gold (Im-3m), Be on a lattice site (BeAu), 1 in 32 | r²SCAN | substitutional energy: 0.4 eV
PtZnSr3O6 (R-3c), Pt-site Rh (RhPt), 1 in 4 | r²SCAN (remark: doubtful) | substitutional energy: -0.1 eV
IrSr3N3 (P6_3/m), N-site O (ON), 1 in 12 | DFT-LDA (remark: doubtful: it includes the strain energy of another functional's geometry) | substitutional energy: -2.9 eV
Y3Mg8Ca (P3m1), Y-site Ti (TiY) (next to 3 Ca, 12 Mg and 1 Y), 1 in 9 | GGA-PBEsol | substitutional energy: 1.7 eV
WC-type molybdenum monocarbide, Mo-site Li (LiMo), 1 in 18 | HSE | substitutional energy: 4.3 eV
stibnite antimony trisulfide (Pnma), Sb-site Ir (IrSb) (3-fold site), 1 in 24 | mBEEF (remark: doubtful: it includes the strain energy of another functional's geometry) | substitutional energy: 1.1 eV
CsSrCl3 (P4/mbm), Br substituting for Cl (2-fold site), 1 in 18 | r2SCAN+rVV10 | substitutional energy: 0.4 eV
Hf2Cr3Mn (R-3m), Zr substituting for Hf, 1 in 8 | HSE | substitutional energy: 0.2 eV
Au2MnMg (P4/mmm), Mg-site Zn (ZnMg), 1 in 8 | GGA-PBEsol | substitutional energy: 0.7 eV
Yb2CN2O2 (P-3m1), C-site Si (SiC), 1 in 4 | mBEEF (remark: doubtful: it includes the strain energy of another functional's geometry) | substitutional energy: 2.0 eV
Ca5Cu2Cd (Fmmm), La substituting for Ca (9-fold site), 1 in 20 | r²SCAN | substitutional energy: 0.1 eV
In3AgP2Se2 (P-4m2), In-site Tl (TlIn) (next to 4 P), 1 in 12 | HSE | substitutional energy: 1.0 eV
SrCaZnAs2 (Cmc21), S substituting for As (6-fold site), 1 in 12 | PET-MAD-S 1.6 (machine-learned potential) | substitutional energy: -0.9 eV
Mn3GeC (R-3m), Ge-site Al (AlGe), 1 in 7 | r²SCAN | substitutional energy: -0.5 eV
Ta (Im-3m), Pd substituting for Ta, 1 in 32 | GGA-PBEsol (remark: doubtful) | substitutional energy: -0.7 eV
cobalt(II) telluride (P4/nmm), Te-site Cl (ClTe), 1 in 16 | MS1 (remark: doubtful: it includes the strain energy of another functional's geometry) | substitutional energy: 0.7 eV